Simulation summary

[HSE06] 3C-SiC [F-43m], vanadium (V, which isn't a vacancy) on Si's site, 3C polytype, charge 0, spin 1/2, about D2d symmetry, nucleus: Si with 4 C at 1.87 to 1.89 Å, 3.1 Å from the atom with the most spin, mean of 8 alike (remark: the isotropic part lacks core polarization): principal ²⁹Si hyperfine value (smallest in size) = -22.5 MHz, principal ²⁹Si hyperfine value (middle in size) = -22.9 MHz, principal ²⁹Si hyperfine value (largest in size) = -27.3 MHz
[HSE06] Si-I, complex formed by an interstitial Cr atom and an Au substitutional, charge 0, spin 3/2, about C3v symmetry, nucleus: Si with 3 Si at 2.35 to 2.36 Å, 1 Au at 2.50 Å and 1 Cr at 2.69 Å, 2.69 Å from the atom with the most spin, mean of 3 alike (remark: may be spin-contaminated; sensitive to the k-mesh; the isotropic part lacks core polarization): principal ²⁹Si hyperfine value (smallest in size) = 38.9 MHz, principal ²⁹Si hyperfine value (middle in size) = 41.6 MHz, principal ²⁹Si hyperfine value (largest in size) = 62.7 MHz